Calculations on tetragonal ordered Ba$_{0.5}$Ca$_{0.5}$Te$_{2}$ in P4/nbm with r²SCAN yield a ρ of 5.38 g/cm³, a formation energy ΔE$_{cp}$ relative to the most competing phases of 34 meV per atom and a cohesive energy per atom of 3.52 eV atom⁻¹.
With r²SCAN, we obtain for triclinic Y$_{4}$In$_{4}$O$_{11}$ in P1 a ρ of 6.42 g/cm³, a formation energy ΔE$_{cp}$ relative to the most competing phases of 138 meV per atom and a cohesive energy per atom of 5.73 eV atom⁻¹.